Calculated properties

periclase (magnesia), Mg-site Zr (ZrMg), q = +1, 1 unpaired spin, without phonon-carrier scattering by HSE06 (partly with r2SCAN force constants) + T-matrix and Boltzmann transport (remark: the same calculation in r2SCAN missed its lab check on dopants that give free carriers; the defect's scattering is probably a little low; leaves out scattering by the defect's spin or reorientation) -> defect concentration giving Δκ_L/κ_L,0 = −10% at 300 K 2.3e+19 cm^-3, defect concentration giving Δκ_L/κ_L,0 = −50% at 300 K 3.8e+20 cm^-3
zinc-blende GeSi, N interstitial (N(i)), ordered approximant, net defect charge +1 e, e-ph scattering omitted by r2SCAN + T-matrix and Boltzmann transport (remark: this method missed its lab check on dopants that give free carriers; rough, as its electronic state depends on the k-points; the real, disordered material conducts heat much less well) -> defect concentration giving Δκ_L/κ_L,0 = −10% at 300 K 1.1e+18 cm^-3, defect concentration giving Δκ_L/κ_L,0 = −50% at 300 K 3.2e+19 cm^-3
w-aluminum nitride, Al-site Zr (ZrAl), charge state -1, 2 unpaired electrons, free-carrier scattering neglected, directionally averaged by r2SCAN + T-matrix and Boltzmann transport (remark: this method missed its lab check on dopants that give free carriers; the defect's scattering is probably a little low; leaves out scattering by the defect's spin or reorientation) -> defect concentration giving Δκ_L/κ_L,0 = −10% at 300 K 2e+18 cm^-3, defect concentration giving Δκ_L/κ_L,0 = −50% at 300 K 3.7e+19 cm^-3
wurtzite gallium(III) nitride, Ga-site La (LaGa), defect charge +1, spin moment 1 μ_B, scattering by free carriers excluded, direction-averaged by r2SCAN + T-matrix and Boltzmann transport (remark: this method missed its lab check on dopants that give free carriers; the defect's scattering is probably a little low; leaves out scattering by the defect's spin or reorientation; rough, as its electronic state depends on the k-points; sensitive to a small gap between the defect's levels) -> defect concentration giving Δκ_L/κ_L,0 = −10% at 300 K 1.4e+18 cm^-3, defect concentration giving Δκ_L/κ_L,0 = −50% at 300 K 2.9e+19 cm^-3
c-boron nitride, N-site Cl (ClN), electrically neutral by PBEsol (partly with r2SCAN force constants) + T-matrix and Boltzmann transport (remark: the same calculation in r2SCAN missed its lab check; from a small supercell, whose images affect the defect strongly) -> defect concentration giving Δκ_L/κ_L,0 = −10% at 300 K 3.5e+18 cm^-3, defect concentration giving Δκ_L/κ_L,0 = −50% at 300 K 5.9e+19 cm^-3
α-aluminium oxide in R-3c, Al-site Zr (ZrAl), charge q = 0, spin moment 1 μ_B, orientationally averaged by r2SCAN + T-matrix and Boltzmann transport (remark: this method missed its lab check; leaves out scattering by the defect's spin or reorientation) -> defect concentration giving Δκ_L/κ_L,0 = −10% at 300 K 1.7e+19 cm^-3, defect concentration giving Δκ_L/κ_L,0 = −50% at 300 K 3e+20 cm^-3